Computed values

| Crystal | Space group | System | Method | Remark | Result |
|---|---|---|---|---|---|
| In3N2As | Cm | neutral In vacancy (site 4 of 6), 36-atom cell | HSE06 | - | density of states N(E) averaged over approximately E_F ± 0.4 eV 0.193 states/eV per atom |
| Fe3Co4NiB4 | Amm2 | - | LDA | - | density of states N(E) averaged over approximately E_F ± 0.4 eV 1.047 states/eV per atom; spin polarisation near the Fermi level -28.78 %; maximum local spin moment 1.826 Bohr magnetons |
| B2 PdIn | - | Ti_In defect, 25% Ti-doped | r²SCAN+SOC | - | density of states N(E) averaged over approximately E_F ± 0.4 eV 0.786 states/eV per atom; total spin moment per cell 0.056 Bohr magnetons; maximum local spin moment 0.038 Bohr magnetons |
| Heusler MnCo2Si | Fm-3m | Sb substituting for Si, 1 in 8 | r2SCAN | - | density of states N(E) averaged over approximately E_F ± 0.4 eV 0.290 states/eV per atom; spin polarisation near the Fermi level 84.78 %; total spin moment per cell 41 Bohr magnetons; maximum local spin moment 3.264 Bohr magnetons |
| AuCuIn4 | P4/mmm, No. 123 | Au_Cu^0 defect, 24-atom host supercell | LDA | - | density of states N(E) averaged over approximately E_F ± 0.4 eV 0.315 states/eV per atom |
| BaIr | P63/mmc, No. 194 | Vac_Ir^0 defect (site 2 of 2), 32-atom host supercell | PBEsol | - | density of states N(E) averaged over approximately E_F ± 0.4 eV 1.143 states/eV per atom |
| La6Ir2PtNi | R3 | - | PBEsol | - | density of states N(E) averaged over approximately E_F ± 0.4 eV 0.769 states/eV per atom |
| ScZn2 | P-62m, No. 189 | Vac_Zn^0 defect (next to 3 Sc and 6 Zn), 27-atom host supercell | r2SCAN | - | density of states N(E) averaged over approximately E_F ± 0.4 eV 0.554 states/eV per atom |
| Sc10Ge4N3 | I4/mmm, No. 139 | F_N defect (site 1 of 2), 1/6 substitution | HSE06 | - | density of states N(E) averaged over approximately E_F ± 0.4 eV 0.555 states/eV per atom |
| NbPtB | Cmcm, No. 63 | Vac_Nb^0 defect, 30-atom host supercell | r2SCAN | - | density of states N(E) averaged over approximately E_F ± 0.4 eV 0.440 states/eV per atom |
| Ti2Ta2Co | I4/mmm, No. 139 | Co_Ta^0 defect, 25-atom host supercell | WC | doubtful: the average over energy may be far from the value at the Fermi level itself, and can even change the other way | density of states N(E) averaged over approximately E_F ± 0.4 eV 1.059 states/eV per atom |
| Ba2MgCu2 | P4/mbm | neutral Ba vacancy, 40-atom cell | r²SCAN+SOC | - | density of states N(E) averaged over approximately E_F ± 0.4 eV 0.637 states/eV per atom |